Computed values

## acac adsorbed on Al-terminated RuAl(100) precovered with 7.4 Al per nm², 1.61 nm² cell, acac: acetylacetonate
rev-vdW-DF2 results
closest O(ads)–Al(surf) contact: 1.83 Å
closest C(ads)–Al(surf) contact: 2.05 Å
maximum C-C bond length within the adsorbate: 1.52 Å
longest C–O bond in the adsorbed species: 1.49 Å